Simulation summary

Compound & Symmetry & System & Method & Average distance from each atom to its closest neighbor [Å] & Mean S-site bond distance (CN = 6) [Å] \\
\hline
ordered Sn0.2Ge0.8S & No. 12 & same cell size and shape as SnGe4Se5 & PBEsol & 2.656 & 2.822 \\